Simulation summary

InGa2AlSb4 (space group P3m1) by LDA → G$_{VRH}$ 28.26 GPa, Hill-averaged Young's modulus 71.79 GPa, second-order elastic constant C$_{11}$ 92.45 GPa, second-order elastic constant C$_{12}$ 35.61 GPa, second-order elastic constant C$_{13}$ 25.65 GPa, second-order elastic constant C$_{33}$ 109.8 GPa
trigonal BaBr$_6$NiZn (space group P312) by WC → G$_{VRH}$ 11.03 GPa, Hill-averaged Young's modulus 29.68 GPa, second-order elastic constant C$_{11}$ 55.73 GPa, second-order elastic constant C$_{12}$ 29.07 GPa, second-order elastic constant C$_{13}$ 23.71 GPa, second-order elastic constant C$_{33}$ 34.88 GPa
antiperovskite NSbSr$_3$ (space group Pm$\bar{3}$m) by PET-OMAD-S (machine-learned potential) → G$_{VRH}$ 44.00 GPa, Hill-averaged Young's modulus 102.2 GPa, second-order elastic constant C$_{11}$ 114.3 GPa, second-order elastic constant C$_{12}$ 18.33 GPa, second-order elastic constant C$_{44}$ 41.52 GPa, highest Γ-point phonon frequency of the simulation cell 414.4 cm-1
orthorhombic Al$_2$GaSb$_3$ (space group C222) by r2SCAN → G$_{VRH}$ 32.97 GPa, Hill-averaged Young's modulus 82.42 GPa, ν (Hill average) 0.250, Vickers hardness (empirical model) 4.978 GPa, longitudinal sound velocity v$_l$ (polycrystalline) 4.631 km s⁻¹
trigonal LaLi$_2$NaSb$_2$ (space group P$\bar{3}$m1) by PET-OMat-S (machine-learned potential) → G$_{VRH}$ 29.65 GPa, Hill-averaged Young's modulus 70.47 GPa, second-order elastic constant C$_{11}$ 83.25 GPa, second-order elastic constant C$_{12}$ 16.63 GPa, second-order elastic constant C$_{13}$ 19.37 GPa, second-order elastic constant C$_{33}$ 63.80 GPa
Zr4N (space group Pm-3m) by PET-OMat-S (machine-learned potential) → G$_{VRH}$ 57.16 GPa, Hill-averaged Young's modulus 149.4 GPa, second-order elastic constant C$_{11}$ 189.9 GPa, second-order elastic constant C$_{12}$ 98.21 GPa, second-order elastic constant C$_{44}$ 66.26 GPa, ν (Hill average) 0.307
tetragonal ordered WNi$_3$Mg$_{0.5}$Zn$_{1.5}$ (space group I4mm) by MACE-MPA-0 (machine-learned potential) → G$_{VRH}$ 66.34 GPa, Hill-averaged Young's modulus 173.8 GPa, highest Γ-point phonon frequency of the simulation cell 296.4 cm-1, energy of mixing ΔE$_{mix}$ (reference states: WNi$_3$Zn$_2$ and WNi$_3$Mg$_2$, both in space group P4/mmm) -6.392 meV/atom, ν (Hill average) 0.310, longitudinal sound velocity v$_l$ (polycrystalline) 4.862 km s⁻¹
tetragonal Cu$_2$NiTi (space group P4/nmm) by MACE-MPA-0 (machine-learned potential) → G$_{VRH}$ 37.72 GPa, Hill-averaged Young's modulus 104.1 GPa, second-order elastic constant C$_{11}$ 164.0 GPa, second-order elastic constant C$_{12}$ 154.9 GPa, second-order elastic constant C$_{13}$ 107.1 GPa, second-order elastic constant C$_{33}$ 241.4 GPa